Simulation summary

lithium chloride (LiCl) (P6$_{3}$/mmc, no. 194) by derived from diffusion Monte Carlo on cohesion (with LDA's fixed nodes) and from the RPA on formation and cohesion (on r²SCAN's orbitals) => RPA underbinding in the cohesive energy 0.19 eV per atom
Mg$_{3}$SeTe$_{2}$ (Cc, no. 9) by derived from diffusion Monte Carlo on cohesion (with LDA's fixed nodes) and from the RPA on formation and cohesion (on r²SCAN's orbitals) => RPA underbinding in the cohesive energy 0.22 eV per atom
anti-Ruddlesden–Popper Ca4As2O (I4/mmm) by derived from diffusion Monte Carlo on cohesion (with LDA's fixed nodes) and from the RPA on formation and cohesion (on r²SCAN's orbitals) => RPA underbinding in the cohesive energy 0.25 eV per atom
Be2C (Fm-3m) by derived from diffusion Monte Carlo on cohesion (with LDA's fixed nodes) and from the RPA on formation and cohesion (on r²SCAN's orbitals) => RPA underbinding in the cohesive energy 0.20 eV per atom
ordered Sr$_{0.5}$Ca$_{0.5}$CO$_{3}$ (R$\bar{3}$, no. 148) by derived from diffusion Monte Carlo on cohesion (with LDA's fixed nodes) and from the RPA on formation and cohesion (on r²SCAN's orbitals) => RPA underbinding in the cohesive energy 0.34 eV per atom
magnesium heptaboride (MgB$_{7}$) (Amm2, no. 38) by derived from diffusion Monte Carlo on cohesion (with LDA's fixed nodes) and from the RPA on formation and cohesion (on r²SCAN's orbitals) => RPA underbinding in the cohesive energy 0.38 eV per atom
ordered CaTe$_{0.25}$Se$_{0.75}$ (R$\bar{3}$m, no. 166) by derived from diffusion Monte Carlo on cohesion (with LDA's fixed nodes) and from the RPA on formation and cohesion (on r²SCAN's orbitals) => RPA underbinding in the cohesive energy 0.33 eV per atom
AsBePSi (Cc, no. 9) by derived from diffusion Monte Carlo on cohesion (with LDA's fixed nodes) and from the RPA on formation and cohesion (on r²SCAN's orbitals) => RPA underbinding in the cohesive energy 0.09 eV per atom
aluminum monotelluride (AlTe) (R3m, no. 160) by derived from diffusion Monte Carlo on cohesion (with LDA's fixed nodes) and from the RPA on formation and cohesion (on r²SCAN's orbitals) => RPA underbinding in the cohesive energy 0.17 eV per atom
B3AsO6 (R3) by derived from diffusion Monte Carlo on cohesion (with LDA's fixed nodes) and from the RPA on formation and cohesion (on r²SCAN's orbitals) => RPA underbinding in the cohesive energy 0.32 eV per atom
MgB4 (Pnma) by derived from diffusion Monte Carlo on cohesion (with LDA's fixed nodes) and from the RPA on formation and cohesion (on r²SCAN's orbitals) => RPA underbinding in the cohesive energy 0.38 eV per atom
Al$_{2}$Be$_{3}$C$_{3}$ (R$\bar{3}$m, no. 166) by derived from diffusion Monte Carlo on cohesion (with LDA's fixed nodes) and from the RPA on formation and cohesion (on r²SCAN's orbitals) => RPA underbinding in the cohesive energy 0.27 eV per atom
B$_{6}$C$_{8}$Mg$_{3}$ (C222$_{1}$, no. 20) by derived from diffusion Monte Carlo on cohesion (with LDA's fixed nodes) and from the RPA on formation and cohesion (on r²SCAN's orbitals) => RPA underbinding in the cohesive energy 0.41 eV per atom
rock-salt CaTe (Fm-3m) by derived from diffusion Monte Carlo on cohesion (with LDA's fixed nodes) and from the RPA on formation and cohesion (on r²SCAN's orbitals) => RPA underbinding in the cohesive energy 0.27 eV per atom
cubic strontium fluoride (Fm$\bar{3}$m, no. 225) by derived from diffusion Monte Carlo on cohesion (with LDA's fixed nodes) and from the RPA on formation and cohesion (on r²SCAN's orbitals) => RPA underbinding in the cohesive energy 0.25 eV per atom
rhombohedral boron monosulfide by derived from diffusion Monte Carlo on cohesion (with LDA's fixed nodes) and from the RPA on formation and cohesion (on r²SCAN's orbitals) => RPA underbinding in the cohesive energy 0.23 eV per atom
MgO (Fm-3m) by derived from diffusion Monte Carlo on cohesion (with LDA's fixed nodes) and from the RPA on formation and cohesion (on r²SCAN's orbitals) => RPA underbinding in the cohesive energy 0.16 eV per atom
carbon monoxide (CO) (Pnma, no. 62) by derived from diffusion Monte Carlo on cohesion (with LDA's fixed nodes) and from the RPA on formation and cohesion (on r²SCAN's orbitals) => RPA underbinding in the cohesive energy 0.27 eV per atom
B6As (Cmce) by derived from diffusion Monte Carlo on cohesion (with LDA's fixed nodes) and from the RPA on formation and cohesion (on r²SCAN's orbitals) => RPA underbinding in the cohesive energy 0.39 eV per atom
α-boron oxide by derived from diffusion Monte Carlo on cohesion (with LDA's fixed nodes) and from the RPA on formation and cohesion (on r²SCAN's orbitals) => RPA underbinding in the cohesive energy 0.45 eV per atom
Al3BC3 (P63/mmc) by derived from diffusion Monte Carlo on cohesion (with LDA's fixed nodes) and from the RPA on formation and cohesion (on r²SCAN's orbitals) => RPA underbinding in the cohesive energy 0.37 eV per atom
cristobalite-type boron phosphate (I$\bar{4}$, no. 82) by derived from diffusion Monte Carlo on cohesion (with LDA's fixed nodes) and from the RPA on formation and cohesion (on r²SCAN's orbitals) => RPA underbinding in the cohesive energy 0.36 eV per atom
Al2CO (R-3m) by derived from diffusion Monte Carlo on cohesion (with LDA's fixed nodes) and from the RPA on formation and cohesion (on r²SCAN's orbitals) => RPA underbinding in the cohesive energy 0.32 eV per atom
BaBeO$_{2}$ (Cmce, no. 64) by derived from diffusion Monte Carlo on cohesion (with LDA's fixed nodes) and from the RPA on formation and cohesion (on r²SCAN's orbitals) => RPA underbinding in the cohesive energy 0.18 eV per atom
rock-salt CaS (Fm-3m) by derived from diffusion Monte Carlo on cohesion (with LDA's fixed nodes) and from the RPA on formation and cohesion (on r²SCAN's orbitals) => RPA underbinding in the cohesive energy 0.23 eV per atom
B$_{3}$MgN$_{3}$Se (P$\bar{1}$, no. 2) by derived from diffusion Monte Carlo on cohesion (with LDA's fixed nodes) and from the RPA on formation and cohesion (on r²SCAN's orbitals) => RPA underbinding in the cohesive energy 0.31 eV per atom
B$_{2}$CS$_{2}$Si (R3m, no. 160) by derived from diffusion Monte Carlo on cohesion (with LDA's fixed nodes) and from the RPA on formation and cohesion (on r²SCAN's orbitals) => RPA underbinding in the cohesive energy 0.32 eV per atom
N$_{4}$OSr$_{8}$ (F$\bar{4}$3m, no. 216) by derived from diffusion Monte Carlo on cohesion (with LDA's fixed nodes) and from the RPA on formation and cohesion (on r²SCAN's orbitals) => RPA underbinding in the cohesive energy 0.07 eV per atom
LiAl(CN2)2 (Pbcn) by derived from diffusion Monte Carlo on cohesion (with LDA's fixed nodes) and from the RPA on formation and cohesion (on r²SCAN's orbitals) => RPA underbinding in the cohesive energy 0.31 eV per atom
BeF2 (I-42d) by derived from diffusion Monte Carlo on cohesion (with LDA's fixed nodes) and from the RPA on formation and cohesion (on r²SCAN's orbitals) => RPA underbinding in the cohesive energy 0.25 eV per atom
chalcopyrite magnesium silicon arsenide by derived from diffusion Monte Carlo on cohesion (with LDA's fixed nodes) and from the RPA on formation and cohesion (on r²SCAN's orbitals) => RPA underbinding in the cohesive energy 0.13 eV per atom
CaAs2O6 (P-31m) by derived from diffusion Monte Carlo on cohesion (with LDA's fixed nodes) and from the RPA on formation and cohesion (on r²SCAN's orbitals) => RPA underbinding in the cohesive energy 0.24 eV per atom